Calculated properties

## Y3PdZn2 (P4/mmm), -1.2% uniaxial strain along [001]
PET-OMat-S (machine-learned potential) results
energy relative to the unstrained cell: 0.702 meV/atom
uniaxial stress, positive in tension: -0.857 GPa

## ordered In0.875Ga0.125P0.25As0.75 (Pmm2, #25), biaxial ε_∥ = +2%, (001) plane
r2SCAN results
energy relative to the unstrained cell: 5.533 meV/atom
mean in-plane stress, positive in tension: 1.623 GPa

## SnNbTiHf (P4mm, #99), biaxial ε_∥ = -0.8%, (001) plane
PET-OMAD-S (machine-learned potential) results
energy relative to the unstrained cell: 1.399 meV/atom
mean in-plane stress, positive in tension: -1.478 GPa

## BiGaIn6 (P4/mmm, #123), biaxial ε_∥ = -3%, (100) plane
PBEsol results
remark: doubtful
energy relative to the unstrained cell: 4.568 meV/atom

## Al2Ga4InSb7 (R3m, #160), ε_biax = -4.5% in the (0001) plane, all other strains zero
PET-OMAD-S (machine-learned potential) results
energy relative to the unstrained cell: 47.47 meV/atom
mean in-plane stress, positive in tension: -6.331 GPa

## rutile SnO2 (P4_2/mnm, #136), ε_biax = -2.25% in the (100) plane, all other strains zero
MACE-MPA-0 (machine-learned potential) results
energy relative to the unstrained cell: 17.34 meV/atom
mean in-plane stress, positive in tension: -10.26 GPa

## LiCuAg3Zn4 (Imm2), +0.5% biaxial strain in the (010) plane
PET-OMat-S (machine-learned potential) results
energy relative to the unstrained cell: 0.296 meV/atom
mean in-plane stress, positive in tension: 0.631 GPa

## Al10MgO16 (R3m, #160), uniaxial strain ε = -1.6% along [1-100]
rigid-ion Morse (force field) results
energy relative to the unstrained cell: 2.019 meV/atom
uniaxial stress, positive in tension: -4.448 GPa

## SnSeTe (C2/m, #12), biaxial ε_∥ = +0.5%, (100) plane
PBEsol results
energy relative to the unstrained cell: 0.098 meV/atom
mean in-plane stress, positive in tension: 0.176 GPa

## CdPrCsSe3 (Cmcm, #63), biaxial ε_∥ = -1%, (001) plane
MACE-MPA-0 (machine-learned potential) results
energy relative to the unstrained cell: 1.004 meV/atom
mean in-plane stress, positive in tension: -0.471 GPa

## ordered Ba0.5Sr0.5O (P-6m2, #187), uniaxially strained by +2% along [11-20], zero transverse strain
rigid-ion Morse (force field) results
energy relative to the unstrained cell: 2.129 meV/atom
uniaxial stress, positive in tension: 1.775 GPa

## Al3Ga3N5P (Pmm2, #25), uniaxial strain ε = -0.5% along [010]
PET-OMat-S (machine-learned potential) results
energy relative to the unstrained cell: 0.205 meV/atom
uniaxial stress, positive in tension: -1.071 GPa